{"formula": "As2Se3", "sg": "C2/m", "case": "substitutional vanadium impurity at the As site, Wyckoff position 4i, 6-fold coordinated by Se, average bond length 2.68 Å", "xc": "HSE06", "remark": "this method missed its lab check on levels", "zero phonon line (hole capture at charge -1) [eV]": 0.74, "relaxation energy (hole capture at charge -1) [eV]": 0.22, "mean phonon energy (hole capture at charge -1) [meV]": 22, "lower bound on the Huang Rhys factor (hole capture at charge -1)": 10.1, "classical barrier to nonradiative capture (hole capture at charge -1) [eV]": 0.31, "emission peak if radiative (hole capture at charge -1) [eV]": 0.52}
{"formula": "amorphous HfO2 surface with an OH density of 6.7 nm⁻²", "case": "reaction O-H* + TaCl5 → O-TaCl4* + HCl (first ligand exchange), cell cross-section 1.19 nm² parallel to the surface", "xc": "RPBE//r²SCAN+rVV10", "remark": "r2SCAN+rVV10 missed its lab check on barriers; a higher saddle may lie on the way; one patch of a glass that a learned potential made; the saddle covers only a later part of the step; the saddle may be that of another motion", "activation barrier (largest rise from a minimum to a saddle) [eV]": 0.69, "transition-state energy (relative to the separated reactants) [eV]": -0.13, "overall barrier (largest rise from any state to a later one, desorption included) [eV]": 0.69}